Simulation summary

1. Al (aluminum) (Fm-3m), Ti substituting for Al at the unstable stacking fault for 1/6[11-2] slip on (111): r²SCAN d_NN(Ti), site closest to fault plane 2.743 Å, Ti nearest-neighbour distance far from the fault plane 2.804 Å, defect relaxation volume away from the fault, in the bulk-like region 0.7 Å3